Calculated properties

With PET-MAD-S 1.6 (machine-learned potential), we obtain for a mercury dopant on a gallium site (5-fold site) in Ca₂CuGa₃Al₄ (C222, #21) (1/9 substitution) a substitutional energy of 0.21 eV. Calculations on a zinc dopant on an indium site in InGa₅Sb₆ (P1, #1) (1/4 substitution) with DFT-LDA (remark: doubtful: it includes the strain energy of another functional's geometry) yield a substitutional energy of 0.10 eV. With optB88-vdW, we obtain for a sodium dopant on a calcium site in BaCaS₂ (P6₃/mmc, #194) (1/8 substitution) (remark: doubtful: it includes the strain energy of another functional's geometry) a substitutional energy of 3.72 eV. With r²SCAN, we obtain for Sr substituting for Ba (4-fold site) in Ba3YSb3 (C2/c) (1 in 12) a substitutional energy of 0.14 eV.